Simulation summary

RhF$_5$* on Rh(111)
functional: r²SCAN+rVV10//rev-vdW-DF2
remark: the same calculation in rev-vdW-DF2 missed its lab check; the slab's lower magnetic state isn't used
adsorption energy (negative if bound): -5.53 eV
formation energy (against Rh(s), HF(g) and H2(g)): 1.04 eV

wurtzite AlN doped with 16.7% Lu on the cation sites, (0001) film with ε$_{xx}$ = ε$_{yy}$ = -2% in the film plane, one Al$_{40}$Lu$_8$N$_{48}$ SQS supercell, all dipoles reversed together via the layered hexagonal structure
functional: DFT (r2SCAN)
remark: the same calculation in r2SCAN+rVV10 missed its lab check; real films switch at far lower fields
intrinsic coercive field from the path's steepest slope (forward): 42.7 MV/cm
intrinsic coercive field from the path's steepest slope (backward): 42.4 MV/cm

Si2=N• dangling bond near the Si$_3$N$_4$/Si(001) interface, 1.6 Å into the amorphous Si3N4 from interface 1, total charge 0, reaction: N-H + H′2 → N-H′ + HH′
functional: RPBE
remark: one path at one site in one model; more than one step, with one saddle converged; not checked against measurements
forward barrier: 2.09 eV
reverse barrier: 2.09 eV

transfer of one hydrogen atom from adsorbed CH$_2$N to the Mo/N-terminated β-Mo$_2$N(001) surface to leave adsorbed HCN
functional: rev-vdW-DF2
C-H distance in the transition state (breaking bond): 1.74 Å
magnitude of the transition state's imaginary frequency (rigid slab): 639 cm-1
net Bader charge on the adsorbate in the transition state: -1.24 e
zero-point correction to the forward barrier: -0.16 eV